Simulation summary

Crystal, Symmetry, Case, Theory, Remark, Result
baddeleyite-type hafnium dioxide, -, "Ru at the Hf position, net magnetization 1 μB (q = -3), 0 μB (q = -4), metastable geometry for q = -3", HISS, one charge is never the lowest (negative U), ΔQ in the one-dimensional configuration coordinate diagram (-3/-4) 9.31 amu^½ Å; largest shift in atomic position between the relaxed -3 and -4 charge states 0.95 Å
β-trisilicon tetranitride, P6₃/m, "Ge at the N position, at the N site with 3 Si neighbors (average distance 1.74 Å), spin moment 0 μB in the +3 charge state and 1 μB in the +2 charge state, with the +2 charge state in a metastable structure", DD-r2SCAN, it has rearranged away from the named sites; one charge is never the lowest (negative U), ΔQ in the one-dimensional configuration coordinate diagram (+3/+2) 4.52 amu^½ Å; largest shift in atomic position between the relaxed +3 and +2 charge states 0.49 Å
α-quartz SiO2, P3221, "interstitial Fe, net spin 4 μB at charge 0 and 3 μB at charge -1", HISS, -, ΔQ in the one-dimensional configuration coordinate diagram (0/-1) 9.62 amu^½ Å; largest shift in atomic position between the relaxed 0 and -1 charge states 1.20 Å
4H-carborundum, -, "Rh interstitial defect, net magnetization 2 μB (q = +1), 1 μB (q = 0), metastable geometry for q = 0", DD-r2SCAN, the spin is unsure, ΔQ in the one-dimensional configuration coordinate diagram (+1/0) 10.01 amu^½ Å; largest shift in atomic position between the relaxed +1 and 0 charge states 0.91 Å
sapphire (aluminium oxide), -, "P at the Al position, total magnetization (μB): 0 for q = -2, 1 for q = -3", HISS, one charge is never the lowest (negative U), ΔQ in the one-dimensional configuration coordinate diagram (-2/-3) 2.97 amu^½ Å; largest shift in atomic position between the relaxed -2 and -3 charge states 0.36 Å
diamond cubic elemental silicon, -, "O–vacancy complex (Oᵢ–V_Si), total magnetization (μB): 1 for q = +1, 0 for q = 0", DD-r2SCAN, -, ΔQ in the one-dimensional configuration coordinate diagram (+1/0) 4.87 amu^½ Å; largest shift in atomic position between the relaxed +1 and 0 charge states 0.56 Å
wurtzite GaN, P63mc, "Sn on Ga's site next to a vacancy of N, net spin 1 μB at charge +1 and 0 μB at charge 0", DD-r2SCAN, -, ΔQ in the one-dimensional configuration coordinate diagram (+1/0) 3.71 amu^½ Å; largest shift in atomic position between the relaxed +1 and 0 charge states 0.25 Å